DFT (r2SCAN) gives CuInSiTe3Se (space group P1) a heat of formation of -0.3 eV atom⁻¹.
rSCAN gives Zr6CuGa (space group Pm-3) a heat of formation of -0.2 eV atom⁻¹.
GAM gives ordered RbBr0.75I0.25 (space group Cmmm) (remark: doubtful: it includes the strain energy of another functional's geometry) a heat of formation of -1.7 eV atom⁻¹.
PET-OMAD-S (machine-learned potential) gives Ga4BAs5 (space group I-4m2) a heat of formation of -0.2 eV atom⁻¹.
hybrid DFT (HSE06) predicts that ZrCuGa (space group F-43m) (remark: doubtful: it includes the strain energy of another functional's geometry) has a heat of formation of -0.4 eV atom⁻¹.
rVV10 gives InAl2Se3 (space group C2/m) a heat of formation of -0.6 eV atom⁻¹.
PET-OMat-S (machine-learned potential) predicts that Ti2Zr2BiSb (space group Cmcm) has a heat of formation of -0.3 eV atom⁻¹.
DFT (LDA) gives AuGeSb (space group P213) (remark: doubtful: it includes the strain energy of another functional's geometry) a heat of formation of -0.1 eV atom⁻¹.
LAK predicts that CsKHgSe2 (space group I-4m2) has a heat of formation of -0.8 eV atom⁻¹.
DFT (r2SCAN) predicts that ordered In0.5Ga0.25Al0.25Sb (space group I-4) has a heat of formation of -0.2 eV atom⁻¹.
DFT (LDA) gives Ca2Fe4B4ON (space group Cmmm) (remark: doubtful: it includes the strain energy of another functional's geometry) a heat of formation of -0.8 eV atom⁻¹.
PET-OMat-S (machine-learned potential) gives PtZn3 (space group P4/mmm) a heat of formation of -0.3 eV atom⁻¹.